Simulation summary

At the r2SCAN+rVV10 level, La3Sb3N in C2/m shows a calculated band gap of 0.00 eV.
According to DFT (r2SCAN), Pt₃AgB in #166 has a resistivity times mean free path along worst axis of 13.5 ×10⁻¹⁶ Ω m².
At the DFT (r2SCAN) level, Zr₄GaAsN₂ in #187 shows a nearest neighbours (Zr–N) of 2.28 Å, a nearest neighbours (Zr–As) of 2.71 Å and a nearest neighbours (Zr–Ga) of 2.93 Å.
According to r2SCAN+rVV10, CsBaNbO₄ in #11 has an energy above hull of 109 meV/atom, a cohesive energy of 5.85 eV/atom and a density of 4.40 g/cm³.
At the DFT (r2SCAN) level, PdCu3Ga3 in P63/m shows a permittivity at 633 nm (ε1) of -2.8 and a permittivity at 633 nm (ε2) of 18.
According to DFT (r2SCAN), CaYAg₃ in #63 has a resistivity times mean free path along worst axis of 19.2 ×10⁻¹⁶ Ω m².
According to r2SCAN+rVV10, Rb3NaMg2Br8 in P-3m1 has an energy of formation of -1.81 eV/atom.
At the r2SCAN+U level, Li₄MgCo₃O₈ in #12 shows a density of 4.54 g/cm³.
According to DFT (r2SCAN), K2Ga2As2O7 in Imm2 has an electron mass (along b) of 0.95 m_e, an electron mass (along a) of 2.3 m_e and an electron mass (along c) of 6.5 m_e.
At the DFT (r2SCAN) level, Zr2RuPdSb2 in I-42d shows a mean Bader basin volume (Zr) of 15.2 Å³, a mean Bader basin volume (Ru) of 21.9 Å³, a mean Bader basin volume (Pd) of 21.8 Å³ and a mean Bader basin volume (Sb) of 26.4 Å³.
At the DFT (r2SCAN) level, Hf₃C₂ in #70 shows an electrons per atom (filled shells, Hf 5d) of 2.9, an electrons per atom (filled shells, C 2p) of 3.3 and a band centre from the Fermi level (filled shells, C 2p) of -3.38 eV.
According to DFT (r2SCAN), Y₂RhAgC in #123 has an interband ε2 (3 eV) of 8.2 and an interband ε2 (5 eV) of 6.0.
At the DFT (r2SCAN) level, Sc₃Zn₄Sn₂ in #12 shows an energy of formation of -0.47 eV/atom.
According to r2SCAN+U+rVV10, Cs₃W₂NCl₁₀ in #139 has an energy of formation of -1.51 eV/atom.
According to r2SCAN+rVV10, C16H22Br2N2 in P-1 has a mean Bader charge (C) of 0.16 e, a mean Bader charge (H) of 0.08 e, a mean Bader charge (N) of -1.34 e and a mean Bader charge (Br) of -0.76 e.
At the DFT (r2SCAN) level, CdO in Pm-3n shows an energy above hull of 167 meV/atom, a cohesive energy of 3.05 eV/atom and a density of 5.33 g/cm³. Measurements on CdO (Fm-3m) find a density of 8.15 g/cm³ (293 K, crystalline). Measurements on CdO (rocksalt, Fm-3m) find a cohesive energy of 3.2 eV per atom.